Na2GeSeS2 in Cmc21, (100) surface, against: water by band alignment (HSE06, as a correction to r2SCAN) => margin for making hydrogen at pH 7 by HSE06 1.70 eV, margin for making oxygen at pH 7 by HSE06 0.24 eV, limiting margin for splitting neutral water by HSE06 0.24 eV
ZrTiFeNiSb2 in I212121, (102) surface, against: water by band alignment (HSE06, as a correction to r2SCAN+rVV10) => margin for making hydrogen at pH 7 by HSE06 0.60 eV, margin for making oxygen at pH 7 by HSE06 -0.85 eV, limiting margin for splitting neutral water by HSE06 -0.85 eV
Mo3Se2S20 in P1, (0001) surface, against: water by band alignment (HSE06, as a correction to r2SCAN+rVV10) => margin for making hydrogen at pH 7 by HSE06 -0.07 eV, margin for making oxygen at pH 7 by HSE06 1.01 eV, limiting margin for splitting neutral water by HSE06 -0.07 eV
AsP$_3$S$_6$(010) slab in P$\bar{1}$ by band alignment (HSE06, as a correction to r2SCAN+rVV10) => margin for making hydrogen at pH 7 by HSE06 0.42 eV, margin for making oxygen at pH 7 by HSE06 1.07 eV, limiting margin for splitting neutral water by HSE06 at the most stable face 0.42 eV
LiMg$_2$AlTe$_4$(110) slab in I$\bar{4}$2m, against: water by band alignment (HSE06, as a correction to r2SCAN+rVV10) (remark: about 0.4 eV more on a face of like energy) => margin for making hydrogen at pH 7 by HSE06 1.08 eV
N$_2$H$_8$ThW$_6$S$_{20}$Br$_8$Cl$_6$(001) slab in P$\bar{1}$ by band alignment (HSE06, as a correction to r2SCAN+rVV10) => margin for making hydrogen at pH 7 by HSE06 1.83 eV, margin for making oxygen at pH 7 by HSE06 -0.02 eV, limiting margin for splitting neutral water by HSE06 at the most stable face -0.02 eV
W$_2$Mo$_7$Se$_4$S$_{62}$(001) slab in C2, against: water by band alignment (HSE06, as a correction to r2SCAN+rVV10) => margin for making hydrogen at pH 7 by HSE06 0.50 eV, margin for making oxygen at pH 7 by HSE06 0.64 eV, limiting margin for splitting neutral water by HSE06 at the most stable face 0.50 eV
W$_2$Mo$_7$Se$_5$S$_{61}$(001) slab in P1, against: water by band alignment (HSE06, as a correction to r2SCAN+rVV10) => margin for making hydrogen at pH 7 by HSE06 0.23 eV, margin for making oxygen at pH 7 by HSE06 0.91 eV, limiting margin for splitting neutral water by HSE06 at the most stable face 0.23 eV
MgAl$_2$Te$_4$(100) slab in I$\bar{4}$, against: water by band alignment (HSE06, as a correction to r2SCAN+rVV10) (remark: about 0.4 eV more on a face of like energy) => margin for making hydrogen at pH 7 by HSE06 0.28 eV, limiting margin for splitting neutral water by HSE06 at the most stable face 0.28 eV
Mg$_3$CdS$_4$(001) slab in I4/mmm, against: water by band alignment (HSE06, as a correction to r2SCAN+rVV10) => margin for making hydrogen at pH 7 by HSE06 0.61 eV, margin for making oxygen at pH 7 by HSE06 0.11 eV, limiting margin for splitting neutral water by HSE06 at the most stable face 0.11 eV